Calculated properties

SrCaSnP2O8 (P21/m); r²SCAN; number of 5s electrons per tin atom in filled states 1.6; centroid of the occupied Sn 5s PDOS (E_VBM = 0) -3.24 eV; number of 5p electrons per tin atom in filled states 1.2; centroid of the occupied Sn 5p PDOS (E_VBM = 0) -2.30 eV; number of 3p electrons per phosphorus atom in filled states 1.0; centroid of the occupied P 3p PDOS (E_VBM = 0) -4.86 eV
intermetallic ScMg2Au2 (Pmmn); r²SCAN; abs. cross section per particle volume (small sphere in water, 400–700 nm) 24 μm²/μm³; abs. cross section per particle volume (small sphere in water, 700–1350 nm) 5.1 μm²/μm³
intermetallic LaScAgIn (F-43m); r²SCAN; E_f -0.4 eV atom⁻¹
intermetallic Ni2RhPd (P4/mmm); r²SCAN; Ni local moment 0.98 Bohr magnetons; Rh local moment 0.97 Bohr magnetons; Pd local moment 0.32 Bohr magnetons